Simulation summary

PET-OMat-S (machine-learned potential) run on ordered HgS0.25Se0.25Te0.5 [C2/m] finished: arithmetic mean of the Voigt and Reuss shear moduli = 14.78 GPa, VRH Young's modulus = 40.04 GPa, Poisson's ratio ν_H in the Hill approximation = 0.354, longitudinal sound speed in the polycrystalline material = 2.659 km s⁻¹, polycrystalline shear wave velocity = 1.262 km s⁻¹, Debye temperature from elastic wave velocities = 142.4 K
rVV10 run on ScSiS3 [P-31m] finished: arithmetic mean of the Voigt and Reuss shear moduli = 19.43 GPa, VRH Young's modulus = 49.24 GPa, second-order elastic constant C11 = 117.6 GPa, second-order elastic constant C12 = 29.29 GPa, second-order elastic constant C13 = 9.82 GPa
PET-MAD-S 1.6+D3(BJ) (machine-learned potential) run on C6H8F4Hg2N2 [P-1] finished: arithmetic mean of the Voigt and Reuss shear moduli = 8.89 GPa, VRH Young's modulus = 23.94 GPa, Poisson's ratio ν_H in the Hill approximation = 0.345
PET-OMat-S (machine-learned potential) run on YMnC [P42/mmc] (remark: not the ground state) finished: arithmetic mean of the Voigt and Reuss shear moduli = 52.37 GPa, VRH Young's modulus = 134.1 GPa, second-order elastic constant C11 = 212.5 GPa, second-order elastic constant C12 = 57.56 GPa, second-order elastic constant C13 = 64.59 GPa, second-order elastic constant C33 = 133.9 GPa
PET-OMat-S (machine-learned potential) run on ordered Hg0.5Mg0.5Se0.5Te0.5 [P-4m2] finished: arithmetic mean of the Voigt and Reuss shear moduli = 14.31 GPa, VRH Young's modulus = 38.20 GPa, second-order elastic constant C11 = 64.34 GPa, second-order elastic constant C12 = 22.18 GPa, second-order elastic constant C13 = 31.99 GPa, second-order elastic constant C33 = 46.88 GPa
rVV10 run on He [Fm-3m], at 4 GPa finished: arithmetic mean of the Voigt and Reuss shear moduli = 6.51 GPa, VRH Young's modulus = 17.44 GPa, second-order elastic constant C11 = 22.27 GPa, second-order elastic constant C12 = 15.83 GPa, second-order elastic constant C44 = 10.40 GPa
DFT (r2SCAN) run on TlVF6 [R-3], with the lattice vectors of TlCrF6 (remark: doubtful) finished: arithmetic mean of the Voigt and Reuss shear moduli = 17.66 GPa, VRH Young's modulus = 47.73 GPa, second-order elastic constant C11 = 96.00 GPa, second-order elastic constant C12 = 42.46 GPa, second-order elastic constant C13 = 32.05 GPa
MACE-MPA-0 (machine-learned potential) run on Rh2Cd3 [P-3m1] finished: arithmetic mean of the Voigt and Reuss shear moduli = 24.50 GPa, VRH Young's modulus = 67.21 GPa, second-order elastic constant C11 = 129.7 GPa, second-order elastic constant C12 = 87.84 GPa, second-order elastic constant C13 = 44.26 GPa, second-order elastic constant C33 = 172.4 GPa
MACE-MPA-0 (machine-learned potential) run on Ti3Co2NiSi3 [P3m1] finished: arithmetic mean of the Voigt and Reuss shear moduli = 46.20 GPa, VRH Young's modulus = 125.2 GPa, second-order elastic constant C11 = 196.6 GPa, second-order elastic constant C12 = 114.8 GPa, second-order elastic constant C13 = 110.4 GPa, second-order elastic constant C33 = 232.7 GPa
MACE-MPA-0 (machine-learned potential) run on Y3Co7Cu2 [R-3m] finished: arithmetic mean of the Voigt and Reuss shear moduli = 36.54 GPa, VRH Young's modulus = 99.31 GPa, second-order elastic constant C11 = 171.9 GPa, second-order elastic constant C12 = 108.5 GPa, second-order elastic constant C13 = 77.07 GPa, second-order elastic constant C33 = 187.3 GPa
MACE-MPA-0 (machine-learned potential) run on Hf3NbMn4 [Pmmm] finished: arithmetic mean of the Voigt and Reuss shear moduli = 81.96 GPa, VRH Young's modulus = 208.5 GPa, Poisson's ratio ν_H in the Hill approximation = 0.272, longitudinal sound speed in the polycrystalline material = 4.798 km s⁻¹, polycrystalline shear wave velocity = 2.686 km s⁻¹, Debye temperature from elastic wave velocities = 357.0 K
EAM (force field) run on NiAg4 [I4/mmm] finished: arithmetic mean of the Voigt and Reuss shear moduli = 34.61 GPa, VRH Young's modulus = 93.93 GPa, second-order elastic constant C11 = 171.9 GPa, second-order elastic constant C12 = 65.09 GPa, second-order elastic constant C13 = 96.43 GPa, second-order elastic constant C33 = 125.8 GPa